* Ag_6 on monolayer h-BN, lowest-energy non-flat-lying structure: r2SCAN+rVV10 r$_{min}$(Ag-Ag) within the cluster 2.65 Å, nearest-neighbour distance to surface N 2.97 Å, cluster net charge from Bader analysis 0.05 e, total Hirshfeld spin moment of the cluster 0.0 μ_B, E$_{adh}$, frozen free-cluster reference (positive = bound) 1.16 eV